Calculated properties

PBEsol predicts that tetragonal Ca₅Au₄In [P4/mmm, #123] has a c33 of 72.90 GPa, a c44 of 32.72 GPa, a Poisson's ratio (Hill) of 0.312, a vL (polycrystal) of 3.271 km/s, a transverse elastic wave velocity in the polycrystal of 1.711 km/s and a Debye temperature from elastic wave velocities of 198.6 K.
PBEsol gives tetragonal Cd₄SnS₅ [I4/mmm, #139] a c33 of 141.2 GPa, a c44 of 29.59 GPa, a Poisson's ratio (Hill) of 0.311, a vL (polycrystal) of 4.518 km/s, a transverse elastic wave velocity in the polycrystal of 2.366 km/s and a Debye temperature from elastic wave velocities of 288.4 K.
r²SCAN predicts that tetragonal Pb₂TiSnO₆ [P4/mmm, #123] has a c33 of 303.9 GPa, a c44 of 95.79 GPa, a Poisson's ratio (Hill) of 0.275, a vL (polycrystal) of 5.958 km/s, a transverse elastic wave velocity in the polycrystal of 3.319 km/s and a Debye temperature from elastic wave velocities of 469.0 K.
PBEsol gives rhombohedral K₄CdBi₂ [R3̄m, #166] a c33 of 28.14 GPa, a c44 of 2.57 GPa, a Poisson's ratio (Hill) of 0.305, a vL (polycrystal) of 2.297 km/s, a transverse elastic wave velocity in the polycrystal of 1.216 km/s and a Debye temperature from elastic wave velocities of 113.1 K.
PBEsol gives trigonal Sc₂Pd₃Al [P3̄m1, #164] a c33 of 216.3 GPa, a c44 of 28.15 GPa, a Poisson's ratio (Hill) of 0.372, a vL (polycrystal) of 5.039 km/s, a transverse elastic wave velocity in the polycrystal of 2.274 km/s and a Debye temperature from elastic wave velocities of 301.4 K.
rVV10 predicts that trigonal Hf₂SnS₆ [P3̄1m, #162] has a c33 of 37.37 GPa, a c44 of 8.48 GPa and a Poisson's ratio (Hill) of 0.264.
HSE06 predicts that tetragonal MgHfBi [I4/mmm, #139] has a c33 of 127.7 GPa, a c44 of 26.15 GPa and a Poisson's ratio (Hill) of 0.285.
PBEsol gives tetragonal In₆As₅Sb [P4̄m2, #115] a c33 of 74.37 GPa, a c44 of 32.81 GPa, a Poisson's ratio (Hill) of 0.298 and an empirical Vickers hardness estimate of 3.741 GPa.
PBEsol gives TiWCu [P4/nmm] a c33 of 316.1 GPa, a c44 of 86.96 GPa, a Poisson's ratio (Hill) of 0.298, a vL (polycrystal) of 5.297 km/s, a transverse elastic wave velocity in the polycrystal of 2.841 km/s and a Debye temperature from elastic wave velocities of 389.0 K.
HSE03 predicts that tetragonal BaPd₃Ga₄ [P4/mmm, #123] has a c33 of 97.10 GPa, a c44 of 21.36 GPa and a Poisson's ratio (Hill) of 0.392.
PBEsol gives MgPd4Zn3 [P4/mmm] a c33 of 173.9 GPa, a c44 of 88.91 GPa and a Poisson's ratio (Hill) of 0.319.
PBEsol predicts that tetragonal ordered Ba₀.₅Sr₀.₅WO₄ [I4̄m2, #119] has a c33 of 140.2 GPa, a c44 of 17.21 GPa, a Poisson's ratio (Hill) of 0.363, a vL (polycrystal) of 3.901 km/s, a transverse elastic wave velocity in the polycrystal of 1.809 km/s and a Debye temperature from elastic wave velocities of 232.2 K.
PBEsol gives La2GaAl2Ge [P-6m2] a c33 of 99.17 GPa, a c44 of 64.93 GPa, a Poisson's ratio (Hill) of 0.201, a vL (polycrystal) of 5.135 km/s, a transverse elastic wave velocity in the polycrystal of 3.142 km/s and a Debye temperature from elastic wave velocities of 361.8 K.
r²SCAN gives AgCdHgBSe4 [I-4] a c33 of 78.88 GPa, a c44 of 22.65 GPa, a mixing enthalpy with respect to I4̄ AgHg₂BSe₄ and I4̄ AgCd₂BSe₄ of -2.733 meV/atom, a Poisson's ratio (Hill) of 0.360, a vL (polycrystal) of 3.662 km/s and a transverse elastic wave velocity in the polycrystal of 1.711 km/s.
HSE06 predicts that Ca2Ir4ZnGa3 [P-4m2] has a c33 of 168.4 GPa, a c44 of 34.95 GPa and a Poisson's ratio (Hill) of 0.393.
PBEsol gives tetragonal NbVO₅ [P4/nmm, #129] a c33 of 109.8 GPa, a c44 of 35.89 GPa, a Poisson's ratio (Hill) of 0.287, a vL (polycrystal) of 6.284 km/s, a transverse elastic wave velocity in the polycrystal of 3.435 km/s and a Debye temperature from elastic wave velocities of 481.4 K.